Simulation summary

Within GLLB-SC, Zr3Ge3N8 in No. 146 is found to have a theoretical band gap of 2.5 eV.
perovskite CsCdF3 was studied in SCAN, where its theoretical band gap equals 4.0 eV.